Computed values

According to LAK on r2SCAN geometries, an In atom (neighbours O at 2.05, 2.08, 2.08, 2.27 and 2.48 Å; nearest metal In at 3.17 Å; 4.04 Å from the defect) at an O vacancy (charge +1; the missing O was bonded to 2 In and 1 Zn; nearest metals In at 2.0 Å, In at 2.1 Å, Zn at 2.1 Å, Ga at 2.9 Å and Zn at 3.4 Å) in amorphous InGaZnO4 (cooled at 3 K/ps) (remark: a learned potential made the glass; this form is never the stable one in HSE06) has a local s spin magnetization inside the PAW sphere of 0.004 electrons, a p-electron spin moment of the atom within its PAW sphere of 0.003 electrons and a local d spin magnetization in the PAW sphere of 0.001 electrons.